According to HSE06, a C-on-N substitution paired with a Zn-on-Al substitution in AlN (remark: C_N–Zn_Al(+3) has rearranged away from the named sites) has a complex binding energy (C_N³⁺ + Zn_Al⁰ -> (C_N-Zn_Al)³⁺, positive means attraction) of 3.28 eV.

According to r²SCAN, a (110)-oriented Mg4RhCu surface [No. 97] (2 Mg termination above Mg) has a vacuum work function of 3.7 eV.

According to r²SCAN+rVV10 with HSE06 band edges, a Co-on-Al substitution in Sr3AlAs3 [No. 64] has a spectral width of the emission at T = 300 K (e⁻ capture, initial q = 0) of 0.28 eV.

At the r²SCAN level, a neutral missing O atom in ordered Ba0.5Sr0.5TiO3 [No. 123] (site 1d at 0.5 0.5 0.5, O-rich) shows an energy of formation of 4.7 eV.